First-principles data

Within r2SCAN shifted to the HSE06 gap, GdAl22O34 (space group P-1) is found to have a refractive index (589 nm, 19° from c) of 1.67, a n (λ = 589 nm, E at 32° to b) of 1.67 and a RI at 589 nm (vibration direction 30° from a) of 1.75.
monoclinic PbUO4 (lead uranate) (space group C2/c) was studied in r2SCAN shifted to the HSE06 gap+SOC, where its refractive index (589 nm, 35° from c) equals 2.21, its nb(589 nm) equals 2.29 and its RI at 589 nm (vibration direction 20° from a) equals 2.37.
monoclinic MgSc2V2O8 (space group C2) was studied in r2SCAN+U shifted to the HSE06 gap, where its nb(589 nm) equals 1.97, its refractive index (589 nm, 58° from c) equals 2.06 and its RI at 589 nm (vibration direction 19° from a) equals 2.09.
Within r2SCAN+rVV10 shifted to the HSE06 gap, monoclinic C2H8N10 (space group P2_1/c) is found to have a RI at 589 nm (vibration direction 12° from a) of 1.51, a refractive index (589 nm, 18° from c) of 1.79 and a nb(589 nm) of 1.83.
Within r2SCAN shifted to the HSE06 gap, orthorhombic K2Na2Sb2F10·3H2O (space group Cmcm) is found to have a refractive index na at 589 nm of 1.55, a nb(589 nm) of 1.55 and a refractive index along the c axis at 589 nm of 1.51.
tetragonal Tl2NbCl6 (space group I4/mmm) was studied in r2SCAN+rVV10 shifted to the HSE06 gap, where its RI at 589 nm (polarization ⊥ c) equals 2.09 and its refractive index along the c axis at 589 nm equals 2.19.
Within r2SCAN shifted to the HSE06 gap, trigonal PbAlPuO6 (space group P-31c) is found to have a RI at 589 nm (polarization ⊥ c) of 2.71 and a refractive index along the c axis at 589 nm of 2.70.
Within r2SCAN shifted to the HSE06 gap, hexagonal CmHPo (space group P-6m2) is found to have a RI at 589 nm (polarization ⊥ c) of 3.61 and a refractive index along the c axis at 589 nm of 3.83.
LiAt (space group P63mc) was studied in r2SCAN+rVV10 shifted to the HSE06 gap, where its RI at 589 nm (polarization ⊥ c) equals 1.97 and its refractive index along the c axis at 589 nm equals 1.98.
Within r2SCAN+rVV10 shifted to the HSE06 gap, orthorhombic SmDyS2I2 (space group Pmm2) is found to have a refractive index na at 589 nm of 2.36, a nb(589 nm) of 2.28 and a refractive index along the c axis at 589 nm of 2.23.
Within r2SCAN shifted to the HSE06 gap, monoclinic Bi2(SO4)3 (bismuth sulphate) (space group C2/c) is found to have a refractive index (589 nm, 37° from c) of 1.79, a nb(589 nm) of 1.81 and a RI at 589 nm (vibration direction 48° from a) of 1.85.
Within r2SCAN+rVV10 shifted to the HSE06 gap, triclinic C16H10AgClN4O6 (space group P-1) is found to have a RI at 589 nm (vibration direction 42° from a) of 1.54, a refractive index (589 nm, 24° from c) of 1.90 and a RI at 589 nm (vibration direction 50° from a) of 2.25.